Calculated properties

A pair made of substitutional nitrogen on the oxygen site and substitutional chlorine on the oxygen site (N_O–Cl_O) in beta-Ga2O3 (charge +1, spin 1/2, on the O site with 3 Ga at a mean 1.91 Å and the O site with 3 Ga at a mean 1.87 Å, about C1 symmetry) was studied in DD-PBE0 on HSE06 geometries, where its net spin on all the Cl atoms equals 0.01 electrons, its net spin on all the Ga atoms equals -0.01 electrons, its net spin on all the N atoms equals 0.89 electrons and its net spin on all the O atoms equals 0.12 electrons.